[r2SCAN] Rh2Si (Fm-3m): CIE 1976 lightness = 80, a* = 7, color parameter b* = 0.00, chroma C* = 7
[r2SCAN + SOC] ordered ZnSiAs1.5P0.5 (C2, monoclinic): valence-band spin-orbit splitting ΔSO = 0.23 eV, spin-orbit-induced spin splitting in the valence band = 4 meV, spin-splitting parameter α of the valence band = 0.22 eV Å, spin-orbit-induced spin splitting in the conduction band = 0.00 meV
[r2SCAN] Sr2RhZrO6 (P-1, triclinic): Curie point Tc = 248 K, mean-field ordering temperature = 322 K, asymptotic Curie temperature = 322 K, energy span of the magnon dispersion = 233 meV
[r2SCAN] IrSnP (P21/c, monoclinic): reflectivity (450 nm) = 40 %, reflectivity (550 nm) = 36 %, reflectivity (633 nm) = 37 %, reflectivity (650 nm) = 39 %
[r2SCAN] MgTi2NiIr2Al2 (P-4m2, tetragonal): per-atom electron population of the occupied Al(3p) states = 2.7, occupied Al 3p band center relative to the valence band maximum = -3.56 eV
[HSE06] AmP3O9 (C2221, orthorhombic): calculated band-gap energy = 3.61 eV
[r2SCAN] IrGa2Al (Cmcm, orthorhombic): absorptive part of the interband relative permittivity at 0.5 eV = 41, absorptive part of the interband relative permittivity at 0.75 eV = 46, absorptive part of the interband relative permittivity at 1 eV = 29, absorptive part of the interband relative permittivity at 1.25 eV = 21, absorptive part of the interband relative permittivity at 1.5 eV = 16, absorptive part of the interband relative permittivity at 2 eV = 16
[r2SCAN + SOC] KPaOS2 (P4/mmm, tetragonal): spin-orbit-induced spin splitting in the valence band = 0.00 meV, spin-splitting parameter α of the valence band = 0.00 eV Å, spin-orbit-induced spin splitting in the conduction band = 0.00 meV, spin-splitting parameter α of the conduction band = 0.00 eV Å
[r2SCAN] TiRuC (P-62m, hexagonal): atomic volume = 11.0 Å³ per atom
[r2SCAN+rVV10] ordered K0.5Li1.5PaSe3 (C2/m, monoclinic): zz component of the K electric-field-gradient tensor in its principal axis system = -1.27 ×10²¹ V/m², quadrupole asymmetry parameter for potassium = 0.50, K quadrupolar coupling magnitude = 1.85 MHz, highest K NQR frequency = 0.964 MHz
[r2SCAN] Zr3Cu4Sn2 (P-62m): average interband contribution to Im(ε) in the 800–2500 nm range = 28
[r2SCAN] Ca2PtCu (Amm2): ρλ along the worst axis = 33.6 ×10⁻¹⁶ Ω m²
[r2SCAN] LuPtAl (Pnma, orthorhombic): atomic volume = 18.7 Å³ per atom
[r2SCAN+rVV10] Ba3SnN (P63/mmc, hexagonal) (remark: metallic, and in good metals electrons carry most of the heat): bulk modulus divided by modulus of rigidity = 2.72, longitudinal elastic wave velocity (vl) = 2.66 km s⁻¹, speed of sound (transverse waves) = 1.32 km s⁻¹, Debye-averaged speed of sound = 1.49 km s⁻¹, Debye characteristic temperature = 137 K, minimum lattice thermal conductivity = 0.28 W/m·K
[r2SCAN+rVV10] CuCrSnTe4 (Imma): Fermi-level DOS including spin-orbit effects = 0.15 per eV per atom
[r2SCAN+rVV10] Na5At4Cl (I4/mmm, tetragonal): density of states effective mass for electrons = 0.24 m0, Nc at 300 K = 2.9e+18 cm^-3, energy distance from the lowest conduction band to the next = 1.08 eV, hole effective mass mh* = 1.5 m0, effective hole mass for density of states calculations = 5.0 m0, effective density of states for holes at T = 300 K = 2.8e+20 cm^-3
[r2SCAN] MgRuIn (Cmcm, orthorhombic): wavelength of the dip in reflectivity = 390 nm, reflectivity at the bottom of the spectral dip = 39 %
[r2SCAN] PrNiGa (Pnma, orthorhombic): ρλ along the worst axis = 22.2 ×10⁻¹⁶ Ω m²
[r2SCAN+rVV10 shifted to the HSE06 gap] C11H15NO4 (P21, monoclinic): refractive index in the long-wavelength limit = 1.68, ε_inf = 2.83, n at 589 nm = 1.72, optical birefringence (λ → ∞) = 0.136, Δn at 589 nm = 0.156, reciprocal dispersive power = 26
[r2SCAN] W6Mo5Fe (P-1, triclinic): atomic volume = 15.5 Å³ per atom
[r2SCAN+rVV10] Ba3Ge2Bi2 (Immm): absorptive part of the interband relative permittivity at 3 eV = 13, absorptive part of the interband relative permittivity at 5 eV = 6.5
[r2SCAN] SrPdAs (I41md): CIE 1976 lightness = 71, a* = -1, color parameter b* = 11, chroma C* = 11
[r2SCAN] Ca7Ag3N2 (Cmmm): absorptive part of the interband relative permittivity at 3 eV = 6.8, absorptive part of the interband relative permittivity at 5 eV = 3.6
[r2SCAN] La4MgSn12 (Im-3m, cubic): distance between the nearest magnesium and tin atoms = 2.86 angstrom, nearest-neighbour Sn–Sn distance = 3.18 angstrom, distance between the nearest lanthanum and tin atoms = 3.46 angstrom